Crystal; Space group; Case; Method; Remark; Result
diamond cubic Si; Fd-3m; substitutional cadmium atom, charge -1, spin 1/2, about Cs symmetry, nucleus: Si with 4 Si at 2.35 to 2.36 Å, 3.72 Å from the atom with the most spin; HSE06; sensitive to the k-mesh; "local spin population from Voronoi analysis 0.031 electrons; integrated s spin density inside the atomic PAW sphere 0.002 electrons; p-orbital spin population in the atom's PAW sphere 0.013 electrons; d-orbital spin population in the atom's PAW sphere 0.001 electrons"
GaN, layered hexagonal, buckling suppressed by constraint, cation-site dopants Ca (16.7%) and Ti (16.7%); -; fully relaxed, single Ga32Ca8Ti8N48 SQS; r2SCAN+rVV10; the same calculation in HSE06 missed its lab check; theoretical bandgap energy (counting any defect levels) 1.18 eV
amorphous SiO2 bearing 4.1 fluorine atoms per square nanometer; -; Cl atom (bonded to Si of the surface) of reacted BCl3 (split into BCl2 (on O) and Cl (on Si)), θ = 0.69 nm⁻²; r2SCAN ΔSCF on r2SCAN+rVV10 geometries; "not checked against measurements; one small patch, and a learned potential made the glass; the surface is metastable, as it has a lower form; other products may be lower"; "Cl 2p3/2 core-level shift (CLS) from the line of Cl bound to B in gas-phase BCl3 -0.83 eV; Cl 2p3/2 binding-energy shift excluding final-state relaxation, relative to Cl bound to B in gaseous BCl3 0.12 eV; Cl 2p3/2 BE shift due to final-state effects, referenced to Cl bound to B in BCl3 vapor -0.95 eV"
gaseous CHBrI2; -; name: bromodiiodomethane; ωB97M-V//ωB97X-D3(BJ); -; "I 5p contribution to the hole orbital after ionisation without geometry relaxation 96 %; root-mean-square radius of the orbital emptied on vertical ionisation 2.3 angstrom"
Al solute atom in the [001]-tilt Σ5 (310) symmetric grain boundary of bcc Mo; -; Γ = 1/0.78 atoms/nm²; r²SCAN; this method missed its lab check; solute segregation energy to the lowest-energy site from a substitutional site in bulk Mo (negative if bound) -0.14 eV
the gas-phase ion-pair formation e⁻ + C2HCl3 → CCl2⁻ + CHCl⁺ + e⁻; -; parent molecule: trichloroethylene; PBE0-D3(BJ)//ωB97X-D3(BJ); not checked against measurements; 0 K thermochemical limit for the reaction 13.32 eV
amorphous HfO2 with 6.7 OH per nm²; -; "reaction [C4H10O3P]H* + Hf(NMe2)4 → [C4H10O3P]Hf(NMe2)3* + HNMe2 (Hf(NMe2)4 = tetrakis(dimethylamido)hafnium) at a full inhibitor layer of butylphosphonic acid (bound by BuPO3H2 + OH* → PC4H10O3* + H2O; 3.3 per nm²), 1.19 nm² cell"; r2SCAN+rVV10; "not checked against measurements; one patch of a glass that a learned potential made; the separated products may be too high"; overall energy change of reaction from isolated reactants to isolated products -0.83 eV
the aqueous cleavage of the Si-O bond of Si(OH)3-OSO2OH (a cluster model of SiO2 in sulfuric acid) by OH⁻; -; 3 further explicit waters, etchant at 1 mol/L, an alternative to the lowest path found, associative path; PBE0-D3(BJ)/SMD//B3LYP-D4; this method missed its lab check; Gibbs free energy barrier at 25 °C (largest rise from the reactants or any preceding minimum) 48.0 kJ/mol
CO adsorbed on Co/Si-terminated CoSi(100); -; -; optB88-vdW//rev-vdW-DF2; the same calculation in rev-vdW-DF2 missed its lab check; "adsorption energy, with more negative values meaning stronger binding -2.04 eV; formation energy relative to CH4(g), H2O(g) and H2(g) 0.59 eV"
amorphous In-Zn oxide (In:Zn = 1:2); -; "Zn atom (bonded to 4 O; 2.86 Å from the defect) at interstitial H (charge -1; as a hydroxyl; nearest metals In at 2.6 Å, Zn at 2.7 Å, In at 2.8 Å, Zn at 2.8 Å and Zn at 2.9 Å)"; r²SCAN; "such values missed their lab check; a learned potential made the glass; metals trap two of the electrons, and in HSE06 such forms are almost never as stable as charge +1; includes a lasting rearrangement of the glass; the sign means little, as η is near 1"; "nuclear quadrupole coupling constant C_Q of ⁶⁷Zn 22.2 MHz; asymmetry parameter η of the electric field gradient tensor 0.96"
amorphous Si2N2O with 1.7 NH2, 3.4 OH and 3.4 NH per nm²; -; reaction N-H* + Hf(NMe2)4 → N-Hf(NMe2)3* + HNMe2 (Hf(NMe2)4 = tetrakis(dimethylamido)hafnium), 1.18 nm² cell, gas at 10 Pa; transition-state theory on r2SCAN+rVV10; "this method missed its lab check on sticking probabilities; crowded by its periodic images; its edge-sharing tetrahedra may be unusually reactive; one patch of a glass that a learned potential made; the adsorbed molecule has a nearly broken bond; the saddle may be that of another motion; the slab has a lower form; with estimated vibrations"; "log10 of the net rate per site in s⁻¹ at 150 °C, ignoring competing reactions 1.7; log10 of the net rate per site in s⁻¹ at 250 °C, ignoring competing reactions -0.4; log10 of the net rate per site in s⁻¹ at 350 °C, ignoring competing reactions -1.8; log10 of the net rate per site in s⁻¹ at 450 °C, ignoring competing reactions -2.8"
zincblende GaAs; F-43m; substitutional gold impurity at the gallium site; r2SCAN with HSE06 band edges; -; lowest stable defect charge state -2 e
Al(111)/w-Al0.67Sc0.33N(0001)/Al(111) capacitor in short circuit; -; 8 cation planes thick, ordered alloy with zigzag chains of the rarer cation, fcc Al strained to fit the film, abrupt single-domain model, with 1 N removed and 1 O added for each outermost cation at its top interface; RPBE on r2SCAN+rVV10 geometries; "not checked against measurements; an electrode reconstructed; carriers spilled into the film in r2SCAN+rVV10, so barriers and fields reflect a pinned band edge, not the interface"; difference in average electron barrier height of the two interfaces (polarization up minus down) -0.69 eV
amorphous In-Ga-O with In:Ga = 3:1; -; "O atom (bonded to 4 In; 3.62 Å from the defect) at an O vacancy holding two H (charge 0; as two H on metals; the missing O was bonded to 3 In; nearest metals In at 1.9 Å, In at 2.1 Å, In at 2.1 Å, In at 3.7 Å and In at 3.7 Å)"; r²SCAN; "not checked against measurements; a learned potential made the glass; with the core hole its sign may differ"; "initial-state contribution to the O 1s binding energy shift from the average over O atoms in the defect-free film 0.45 eV; initial-state oxygen 1s core-electron binding energy minus that of the same atom without the defect 0.04 eV"
ZrO2:La,Ti (P21/c monoclinic), La on 12.5% and Ti on 6.25% of cation sites, compensating vacancies on 3.12% of O sites; -; fully relaxed, single Zr26La4Ti2O62 SQS; r²SCAN; -; "average clamped static dielectric constant 23.7; smallest principal static relative permittivity, strain-clamped 19.3; intermediate principal clamped static permittivity ε^S 25.2; largest principal static relative permittivity ε^S 26.6"
hydrogenated amorphous silicon nitride (SiN:H) with 20% H (modelled as Si44N62H26); -; reaction Si-N + CH3OH → Si-OCH3 + H-N of one molecule with one Si-N bond, at one 1.76 Å bond picked as typical, with the attacked Si bonded to 4 N, and the leaving N to 3 Si at angles of 120° and 122° to the bond; r2SCAN+rVV10; "this method missed its lab check on reaction energies; the glass is a bond-switching model; the attacked bond doesn't fully break; includes a lasting rearrangement of the glass"; reaction energy ΔE referenced to the isolated molecule and the bare glass, negative if favorable 2.31 eV
gas-phase reaction ZrCp(OtBu)3 → ZrCp(OtBu)2 + OtBu; -; -; a collision-limit estimate on r2SCAN-D4//PBE0-D3(BJ); not checked against measurements; "log10 of the upper-bound first-order rate constant (s⁻¹) in the high-pressure limit at 200 °C -27.5; log10 of the upper-bound first-order rate constant (s⁻¹) in the high-pressure limit at 300 °C -19.1; log10 of the upper-bound first-order rate constant (s⁻¹) in the high-pressure limit at 400 °C -13.3"
clean NiAl(110); -; S atom (bonded to 2 C, and to Ni of the surface) of intact adsorbed thiophene, θ = 1.08 nm⁻²; r2SCAN ΔSCF on r2SCAN+rVV10 geometries; its lab check passed, but had no case like this; S 2p3/2 binding energy (referenced to the Fermi level, calibrated to one measured line) 163.12 eV
amorphous InGa3Zn2O8 with an amorphous Al2O3 overlayer; -; "Al atom (bonded to 5 O at 1.75 to 2.07 Å; 2.2 Å from the defect's centre; 2.9 Å into the amorphous Al2O3 from the interface) at an O vacancy (charge +2; 5.2 Å into the amorphous Al2O3 from the interface) in a stack"; HSE06; one small model of the interface; q_Al (IAO, ground state) 1.33 e
bare copper(111); -; "reaction [C2H5O]* + HfCp(NMe2)3 → NMe2* + [C2H5O]Hf(C5H5)(NMe2)2 (HfCp(NMe2)3 = (cyclopentadienyl)tris(dimethylamido)hafnium) at a full inhibitor layer of ethanol (bound by EtOH → C2H5O* + ½ H2; 4.7 per nm²), 1.48 nm² supercell"; rev-vdW-DF2//r2SCAN+rVV10; "not checked against measurements; an unconfirmed saddle"; "apparent barrier (transition state vs. separated reactants) 0.80 eV; E_a from the adsorbed state 1.22 eV"
splitting of the germanium–hydrogen bond of Ge(SiH3)3–H (a cluster mimicking SiGe) by the HF2⁻ anion in water; -; 1 M etchant, +3 explicit H2O, direct reaction, no adduct formed; r2SCAN-D4/SMD//B3LYP-D4; this method missed its lab check; "ΔG_RC relative to isolated reactants (T = 25 °C) 29.6 kJ/mol; Gibbs free energy of activation for Ge–F bond formation, Ge–H bond cleavage and H transfer at 25 °C relative to the separated reactants 127.0 kJ/mol; G(product complex) − G(separated reactants) at 25 °C 26.4 kJ/mol"
subsurface O interstitial in Rh(111); -; weakest-bound O at 10.6 atoms/nm² (6/cell), most stable site at 2.15–4.3 Å depth, others still adsorbed; BEEF-vdW on rescaled rev-vdW-DF2 geometries; the same calculation in rev-vdW-DF2 missed its lab check on pure metals; energy relative to the O adatom 2.06 eV
a-Al2O3 with an OH site density of 7.2 sites/nm²; -; "reaction Ru(tmm)(CO)3 → Ru(tmm)(CO)2* + CO (Ru(tmm)(CO)3 = tricarbonyl(trimethylenemethane)ruthenium) at a full inhibitor layer of bis(dimethylamino)dimethylsilane (bound by SiMe2(NMe2)2 + H* → SiC4H12N* + C2H7N; 1.8 per nm²), less one molecule per cell,, 1.11 nm² supercell"; optB88-vdW//r2SCAN+rVV10; "not checked against measurements; an unconfirmed saddle; one patch of a glass that a learned potential made; the slab has a lower form"; "apparent barrier (transition state vs. separated reactants) 0.57 eV; E_a from the adsorbed state 1.54 eV; change in transition-state energy due to the inhibitor (inhibited − uninhibited, most favorable site on each) 0.00 eV"
InGaZnO4; P2/m; defect pair of a hydrogen interstitial defect and a zinc vacancy, ordered cations, spin moment of 1 μB in the +2 charge state and 0 μB in the +1 charge state; r²SCAN; "one charge would lose its carrier to a band; such energies were too low in their lab check"; "vertical emission energy for radiative capture of an electron by the defect in charge state +2 1.29 eV; Franck-Condon photoionization energy for hole release from charge +2 0.50 eV"
CuAu-type InGaAs2; -; substitutional cobalt impurity at the gallium site, ordered alloy, ground-state structure in each charge state; HSE06; not checked against measurements; "lowest principal value of the defect elastic dipole, q = -1, Fermi energy at the valence-band maximum (expansion positive) -1.6 eV; intermediate principal component of the defect elastic dipole in charge state -1, Fermi energy at the valence-band maximum, positive for a defect that expands the host -1.6 eV; most positive principal value of the elastic dipole tensor for charge state -1, Fermi level pinned at the VBM (positive for an expansive defect) 0.2 eV"
Li atom inserted into amorphous Ta50Si20N30; -; largest interstitial voids as initial sites, relaxed, arithmetic mean over sites; r²SCAN; a learned potential made the glass; "net Bader charge on Li at the saddle point of the lowest-barrier jump 0.81 e; volume of the Bader basin of Li at the easiest hop's saddle 2.7 Å^3; local magnetic moment of Li at the transition state of the lowest-barrier jump 0.0 Bohr magnetons; distance between Li and the closest neighboring atom at the saddle point of the lowest-barrier jump 1.89 angstrom"
cubic Y2O3; Ia-3; defect pair of a hydrogen interstitial defect and a hydrogen interstitial defect, lowest-energy structure taken separately for each charge; DD-r2SCAN; not checked against measurements; "defect relaxation volume for q = 0 5.2 Å^3; lower bound over defect orientations of the formation energy change per unit tensile biaxial strain in the (001) plane, defect charge 0 -67 meV/%; largest (most positive or least negative) strain derivative of the formation energy among defect orientations, (001) biaxial tension, q = 0 -17 meV/%; rate of change of the formation energy with uniaxial-stress tensile strain along [110], q = 0, lowest value over orientations -48 meV/%; strain sensitivity of the defect formation energy under [110] uniaxial tensile stress, signed maximum over orientations (q = 0) -2 meV/%"
Cl in place of Al at the Σ = 5 (310) symmetric tilt grain boundary (tilt axis [001]) in θ-CuAl2; -; one solute per 0.91 nm² of GB, occupying the Al site that is most compressed; r²SCAN; "not checked against measurements; the solute relaxes over 1 Å off that site"; solute segregation energy, referenced to a substitutional site in bulk CuAl2 (negative values favour segregation) 0.52 eV
the gas-phase reaction BiH2 → BiH + H; -; -; PBE0-D3(BJ); -; "Bi-H bond length to the leaving ligand in the reactant 1.788 angstrom; total WMBO to the leaving ligand 0.99; inverse compliance constant of the breaking bond 197 N/m; Bader charge of the leaving ligand in the reactant -0.29 e; D_e to unrelaxed fragments 246 kJ/mol"
Re2Al; I4/mmm; aluminum self-interstitial, lowest-energy non-dumbbell interstitial found, in an open site; PBEsol + dilute-defect thermodynamics; not checked against measurements; "Arrhenius formation energy at 300 °C at exact stoichiometry 7.42 eV; apparent activation energy of defect formation at 300 °C for a 0.2 at.% Al excess 6.48 eV; apparent activation energy of defect formation at 300 °C for a 0.2 at.% Re excess 8.36 eV"
gaseous CHF2OCH3; -; name: difluoromethyl methyl ether; binary-encounter-Bethe (BEB) theory on Hartree-Fock orbitals with an ωB97M-V threshold; -; peak value of the total electron ionisation cross-section Q_ion 7.64 Å²
amorphous Ga2O3; -; "H atom (neighbours Ga at 1.54 Å (which has 3 O), Ga at 1.86 Å (4 O); nearest O at 2.27 and 2.43 Å) at interstitial H (charge -1; as H on metal; nearest metals Ga at 1.5 Å, Ga at 1.9 Å, Ga at 2.9 Å, Ga at 3.2 Å and Ga at 3.3 Å)"; HSE06 on r2SCAN geometries; "such values missed their lab check, which had only other elements; a learned potential made the glass; usually not the lowest form at this charge"; "²H quadrupole coupling constant C_Q 0.097 MHz; asymmetry parameter η of the electric field gradient tensor 0.17"